First-principles data

1. 4H-SiC (space group P63mc), interstitial Ta: HSE06 hybrid DFT nearest-neighbor Ta-C distance (charge state +4) 1.94 Å, nearest-neighbor Ta-C distance (charge state +3) 1.92 Å, nearest-neighbor Ta-C distance (charge state +2) 2.03 Å, nearest-neighbor Ta-C distance (charge state +1) 2.11 Å, nearest-neighbor Ta-C distance (charge state 0) 2.20 Å, nearest-neighbor Ta-C distance (charge state -1) 2.21 Å
2. a-Si3N4 surface bearing 4.3 NH2 groups and 4.3 NH groups per nm², tetrakis(tert-butoxo)hafnium adsorbed on a full inhibitor layer of acetic acid (bound by AcOH + NH2* → C2H3O2* + NH3; 4.3 per nm²), less one molecule per cell,, supercell area of 1.16 nm²: r2SCAN+rVV10 (remark: crowded by its periodic images; one patch of a glass that a learned potential made; the slab has a lower form) shortest hafnium–oxygen distance, from the molecule to an inhibitor 2.31 Å, z-position of the precursor Hf relative to the top heavy atom of the undisturbed layer 2.0 Å, Bader charge of the adsorbate 0.00 e